Simulation summary

## SnSiGe2 (space group I-42d), antimony incorporated on the germanium sublattice (SbGe), sublattice concentration 1/16
PBE results
calculated energy gap between occupied and unoccupied states: 0.000 eV

## Rb3TaO8 (space group I-42m), N substituting for O (site 1 of 2), 1 in 16
HSE06@PBE results
calculated energy gap between occupied and unoccupied states: 3.224 eV
net magnetic moment of the simulation cell (spin only): 1 μ_B
maximum local spin moment: 0.246 μ_B

## InN, carbon incorporated on the nitrogen sublattice (CN), sublattice concentration 1/18
r2SCAN results
calculated energy gap between occupied and unoccupied states: 0.000 eV

## SnZrS2Se2 (space group P3m1), indium incorporated on the tin sublattice (InSn), sublattice concentration 1/4
HSE06 results
calculated energy gap between occupied and unoccupied states: 0.000 eV